DFT results

Task: estimate the rev-vdW-DF2 result for TiBr2 adsorbed on Al-terminated Al3Ti(110).
Answer: Bader charge on the adsorbate (net) -0.37 e, work function change upon adsorption at one adsorbate per 1.4 nm² 0.14 eV and highest unscaled harmonic adsorbate frequency ω_max 300 cm-1